Computed values

amorphous TiO2, reaction Ti-O + HCl → Ti-Cl + H-O of one molecule with one Ti-O bond, at one 1.92 Å bond picked as typical, with the attacked Ti bonded to 6 O, and the leaving O to 3 Ti at angles of 102° and 160° to the bond by r2SCAN+rVV10 (remark: a learned potential made the glass; other bonds change too; the molecule splits at another bond first; the attacked bond doesn't fully break) → zero-point correction to the reaction energy (from the free gas and the empty glass) 0.18 eV
V_O near the a-La2O3/a-HfO2 interface, a-La2O3 side, 3.5 Å from interface 1, site with 4 La nearest neighbors by HSE06 (remark: one site in one model; a metastable level; the glass itself may hold the carrier; a lower electronic state wasn't relaxed; includes a wider rearrangement of the stack; not converged with the cell's size; this method missed its lab check; includes rebonding) → vertical level above valence band of amorphous La2O3 (charge -2 to -1) 4.00 eV, relaxation energy after the vertical transition (charge -2 to -1) 0.32 eV, mass-weighted displacement ΔQ between the charge states (-1/-2) 14.9 amu^½ Å
ligand swap between CpMo(CO)2(C3H5) and Al(CH3)2Cl in the gas phase, forming CpMo(CO)2Cl + Al(CH2CHCH2)(CH3)2 by r2SCAN-D4//ωB97X-D3(BJ) (remark: not checked against measurements) → reaction enthalpy at 298 K 171.3 kJ/mol
Ir in place of one Ru atom 4.6 Å below the Ru(10-10) surface by RPBE on rescaled rev-vdW-DF2 geometries (remark: the same calculation in rev-vdW-DF2 missed its lab check on pure metals) → substitution energy (Ir taken from solid Ir, Ru returned to solid Ru) -0.24 eV